| Formula | Space group | Case | Functional | Remark | Result |
|---|---|---|---|---|---|
| (110)-oriented ZrPdNiSn surface | F4̄3m, No. 216 | 6.8 Å thick film | DFT (r2SCAN) | - | work function 4.14 eV |
| (001)-oriented V₂Ru surface | Cmcm, No. 63 | 10.5 Å thick film | DFT (r2SCAN) | - | work function 4.73 eV |
| HfTa₂NbN₄ | P3m1, No. 156 | - | DFT (PBEsol) | - | bulk modulus B_0 334 GPa |
| orthorhombic MnCoGe | - | - | DFT (PBEsol) | - | formation enthalpy -0.21 eV/atom |
| ScAg8 | I4/mmm | (110) surface, 6.1 Å film | BLYP | - | work function 3.78 eV |
| La₂Ga₂Sn | P4/mbm, No. 127 | Al dopant on a Sn site, site fraction 1/6 | DFT (r2SCAN) | - | DOS near E_F (about ±0.4 eV) 0.533 states/eV per atom |
| RuPt₂CuAl₂ | P4̄m2, No. 115 | neutral Cu vacancy, 24-atom host supercell, chemical potentials taken from the elemental phases | hybrid DFT (HSE06) | doubtful: it includes the strain energy of another functional's geometry | energy of formation 1.20 eV |
| HfPt₄In | P2₁/m, No. 11 | neutral In-on-Hf antisite defect, calculated in a cell of 24 atoms | r²SCAN+SOC | - | DOS near E_F (about ±0.4 eV) 0.420 states/eV per atom |
| (101̄0)-oriented Zr₆CuAs₂ surface | P6̄2m, No. 189 | 6.4 Å thick film | hybrid DFT (HSE06) | - | calculated band gap 0.00 eV |
| C15 ScCo₂ | - | neutral Sc vacancy, calculated in a cell of 24 atoms | DFT (r2SCAN) | - | mean outward displacement of first-shell atoms from the defect site -0.059 Å; maximum displacement of a host atom from its unrelaxed position 0.368 Å |
| Cd2SnSe4 | I-42m | - | hybrid DFT (HSE06) | - | calculated maximum bandgap in the neighbourhood of the Fermi energy 2.028 eV; calculated occupied-unoccupied gap 2.028 eV |
| Pt5SSe4Te5 | P3m1 | neutral Te vacancy (site 4 of 5), 45-atom cell | r²SCAN+rVV10 | - | DOS near E_F (about ±0.4 eV) 0.335 states/eV per atom |
| Sc₂PdCuAl₄ | Amm2, No. 38 | - | MACE-MPA-0 (machine-learned potential) | without LO-TO splitting | ω_max(Γ) 352 cm^-1 |
| Ba₂InGaO₅ | Ima2, No. 46 | Cd dopant on a Ga site, site fraction 1/4 | WC | doubtful: the moment doesn't fit the electron count, so bands are partly filled on this k-mesh | cell spin magnetic moment 0.778 μB; largest atomic spin magnetic moment 0.148 μB |
| (112̄0)-oriented ZnNbF₆ surface | R3̄, No. 148 | 10.5 Å thick film | DFT-LDA | - | conduction band minimum below the vacuum level 4.34 eV |
| SrNbO₃ | R3̄c, No. 167 | - | DFT (PBEsol) | doubtful | DOS near E_F (about ±0.4 eV) 0.293 states/eV per atom |